First-principles data

r²SCAN+rVV10 run on IrWSe4 [Cm] finished: C11 = 41.0 GPa, C12 = 18.4 GPa, C13 = 19.7 GPa, C22 = 131 GPa, C23 = 54.2 GPa, C33 = 162 GPa
DFT (r2SCAN) run on ZnBiBaF7 [P21/c, monoclinic] finished: computed smallest direct gap including spin–orbit coupling (SOC) = 4.86 eV
DFT (r2SCAN) run on RuNiCaGe2 [I-4m2, tetragonal] (remark: metallic, and in good metals electrons carry most of the heat) finished: Wiedemann–Franz electronic thermal conductivity at 300 K = 46 W m⁻¹ K⁻¹, ratio of bulk modulus to shear modulus = 1.69, longitudinal acoustic velocity = 5.35 km/s, speed of sound (transverse waves) = 3.08 km/s, average acoustic velocity = 3.42 km/s, T_Debye = 395 K, minimum lattice thermal conductivity κ_min = 0.96 W m⁻¹ K⁻¹
DFT (r2SCAN) run on Au6GaGe [P-1] finished: number of electrons in occupied 5d states per Au atom = 9.7, gold 5d band centre (filled states only, Fermi level at zero) = -4.65 eV, number of electrons in occupied 4s states per Ga atom = 1.5, gallium 4s band centre (filled states only, Fermi level at zero) = -6.51 eV, number of electrons in occupied 4p states per Ga atom = 2.3, gallium 4p band centre (filled states only, Fermi level at zero) = -4.23 eV
r²SCAN+U+rVV10 run on TlCuMnCl5 [C2/c] finished: heat of formation = -1.14 eV/atom
DFT (r2SCAN) run on Na4In3NpS8 [R-3m] finished: energy above hull (E_hull) = 35 meV atom⁻¹, cohesive energy E_c = 3.74 eV/atom, calculated density = 4.41 g/cc, energy of formation including the spin-orbit interaction = -1.249 eV/atom
DFT (r2SCAN) run on Ni2Y7Te2 [Imm2, orthorhombic] finished: mean atomic volume = 26.7 Å3/atom
DFT (r2SCAN) run on PtRh6Ru [P4/mmm, tetragonal] finished: hyperbolic bandwidth = 0.00 eV, avg. Im ε_inter for λ from 800 to 2500 nm = 89
DFT (r2SCAN) run on Ni4HfMg3 [P4/mmm, tetragonal] finished: product of resistivity and electron mean free path along the least favourable axis = 28.5 ×10⁻¹⁶ Ω m²
DFT (r2SCAN) run on IrRu2YB [P4/mmm, tetragonal] finished: reflectance dip wavelength = 630 nm, reflectance at the dip = 39 %
DFT (r2SCAN) run on ZnNi4Sr2As3 [P-4m2, tetragonal] finished: Sr 4d projected DOS at the Fermi level (states/eV per Sr atom) = 0.37, Ni 3d projected DOS at the Fermi level (states/eV per Ni atom) = 0.74, Zn 3d projected DOS at the Fermi level (states/eV per Zn atom) = 0.009, As 4s projected DOS at the Fermi level (states/eV per As atom) = 0.024, As 4p projected DOS at the Fermi level (states/eV per As atom) = 0.42
DFT (r2SCAN) run on ZnNb2Hf2 [I4/mmm, tetragonal] finished: reflectance dip wavelength = 510 nm, reflectance at the dip = 50 %
DFT (r2SCAN) run on Y4PtAsSe2 [P2/m] finished: modulus of rigidity (G) = 38.6 GPa, E-modulus = 98.9 GPa, Poisson's ratio = 0.28, calculated density = 6.63 g/cc, bulk modulus = 75.6 GPa, Ranganathan–Ostoja-Starzewski anisotropy index = 0.76
DFT (r2SCAN) run on Ga6Ag [P4/mmm, tetragonal] finished: number of electrons in occupied 4d states per Ag atom = 9.7, silver 4d band centre (filled states only, Fermi level at zero) = -5.55 eV, number of electrons in occupied 4s states per Ga atom = 1.2, gallium 4s band centre (filled states only, Fermi level at zero) = -5.80 eV, number of electrons in occupied 4p states per Ga atom = 1.9, gallium 4p band centre (filled states only, Fermi level at zero) = -4.23 eV
DFT (r2SCAN) run on LaPt2Ag2 [I4/mmm] finished: La 5d projected DOS at the Fermi level (states/eV per La atom) = 0.42, La 4f projected DOS at the Fermi level (states/eV per La atom) = 0.040, Pt 5d projected DOS at the Fermi level (states/eV per Pt atom) = 0.34, Ag 4d projected DOS at the Fermi level (states/eV per Ag atom) = 0.072
DFT (r2SCAN) run on Ba3Ag4Al4 [I-43m] finished: mean atomic volume = 26.2 Å3/atom
r²SCAN+rVV10 run on PbRb2I2F2 [I4/mmm, tetragonal] finished: in-plane (ab) hole effective mass = 1.3 m_e, effective mass of holes in the c direction = 23 m_e
DFT (r2SCAN) run on Zn4CaGe2 [P2/m, monoclinic] finished: C_abs/V of a small sphere in water (400–700 nm) = 7.9 μm²/μm³, C_abs/V of a small sphere in water (700–1350 nm) = 6.4 μm²/μm³
DFT (r2SCAN) run on PbNa2F6 [P-31m, trigonal] finished: heat of formation = -2.57 eV/atom
r²SCAN+rVV10 run on Ba2PdCuSb2 [P-6m2] finished: mean Bader charge on barium atoms = 1.31 e, mean Bader charge on palladium atoms = -0.74 e, mean Bader charge on copper atoms = -0.22 e, mean Bader charge on antimony atoms = -0.83 e
DFT (r2SCAN) run on Ga3Ir2Mg2 [C2/m, monoclinic] finished: C44 = 88.8 GPa, C55 = 42.8 GPa, C66 = 50.1 GPa, C15 = 9.6 GPa, C25 = 4.4 GPa, C35 = 33.0 GPa
DFT (r2SCAN) run on Zn4IrNi2 [I4/mmm, tetragonal] finished: mean Bader charge on nickel atoms = -0.17 e, mean Bader charge on iridium atoms = -1.05 e, mean Bader charge on zinc atoms = 0.35 e
DFT (r2SCAN) run on PtNiHfMg [F-43m, cubic] finished: real part of the relative permittivity at 633 nm = -1.9, imaginary part of the dielectric function at 633 nm = 8.7
hybrid DFT (HSE06) run on RbSbAs2O8 [R-3, rhombohedral] finished: computed VBM–CBM gap = 4.42 eV
DFT (r2SCAN) run on Ti2ScB6 [P6/mmm, hexagonal] finished: spectral reflectance R(λ) at 450 nm = 48 %, spectral reflectance R(λ) at 550 nm = 53 %, spectral reflectance R(λ) at 633 nm = 49 %, spectral reflectance R(λ) at 650 nm = 49 %
DFT (r2SCAN) run on Ga2PtMg8 [C2/m, monoclinic] finished: Pt 5d projected DOS at the Fermi level (states/eV per Pt atom) = 0.088, Ga 4s projected DOS at the Fermi level (states/eV per Ga atom) = 0.040, Ga 4p projected DOS at the Fermi level (states/eV per Ga atom) = 0.53
DFT (r2SCAN) run on Cu3MgY2 [P-3m1, trigonal] finished: imaginary part of the interband dielectric function at 0.5 eV = 117, imaginary part of the interband dielectric function at 0.75 eV = 46, imaginary part of the interband dielectric function at 1 eV = 21, imaginary part of the interband dielectric function at 1.25 eV = 12, imaginary part of the interband dielectric function at 1.5 eV = 9.8, imaginary part of the interband dielectric function at 2 eV = 9.0
DFT (r2SCAN) run on CaMn2As2 [P-3m1] finished: pressure coefficient of the band gap dE_g/dP = -44.4 meV/GPa, computed bandgap volume deformation potential α_V = 2.60 eV, computed rate of change of the minimum vertical gap with the natural logarithm of volume = 2.32 eV, log-log slope of magnetic moment versus volume = 0.29, bulk modulus = 58.5 GPa
DFT (r2SCAN) run on Au7In2Bi [Cmmm] finished: hyperbolic bandwidth = 0.00 eV, avg. Im ε_inter for λ from 800 to 2500 nm = 56
r²SCAN+U run on CaCuF4 [Cmc21] finished: computed direct gap E_g^dir = 3.05 eV
DFT (r2SCAN) run on SnCrZnS4 [Imma, orthorhombic] finished: mean atomic volume = 20.0 Å3/atom
r²SCAN with spin–orbit coupling run on KH5P2O8 [P21/c, monoclinic] finished: hole-band spin splitting = 0.00 meV, coefficient α of the SOC-induced valence-band spin splitting = 0.00 eV Å, conduction-band spin splitting = 0.00 meV, SOC-induced spin-splitting parameter α (conduction band) = 0.00 eV Å